First-principles data

crystal & case & theory & remark & E$_{des}$ of the gaseous product [eV] \\
\hline
alpha-cristobalite SiO$_{2}$ (101) surface, single silanol coverage 4.9 /nm² & reaction O-H* + SiMe3(NC4H8) → O-SiMe3* + pyrrolidine (first ligand exchange), 1.63 nm² cell & rev-vdW-DF2//r2SCAN+rVV10 & not checked against measurements; includes a rearrangement after desorption; the by-product is still bonded & -0.27 \\